N2H4* + O* → NH2NH* + OH* over Ru(0001) at an O precoverage of 5.9 per nm², simulation cell of 1.02 nm² in the surface plane / harmonic transition-state theory on optB88-vdW//rev-vdW-DF2 (remark: the same calculation in rev-vdW-DF2 missed its lab check on clean surfaces' barriers; a lower minimum lies just before the saddle) / log10 of the site-normalized forward rate constant in s⁻¹ at unit coverages, 200 °C: 10.0 / log10 of the site-normalized forward rate constant in s⁻¹ at unit coverages, 300 °C: 10.3 / log10 of the site-normalized forward rate constant in s⁻¹ at unit coverages, 400 °C: 10.6
surface reaction Mo(CH2CHCHCH2)(ads) + O(ads) → Mo(CH2CHCCH2)(ads) + OH(ads) on Mo(110) / harmonic transition-state theory on rev-vdW-DF2 (remark: this method missed its lab check on barriers) / log10 of the site-normalized forward rate constant in s⁻¹ at unit coverages, 200 °C: -4.4 / log10 of the site-normalized forward rate constant in s⁻¹ at unit coverages, 300 °C: -1.2 / log10 of the site-normalized forward rate constant in s⁻¹ at unit coverages, 400 °C: 1.0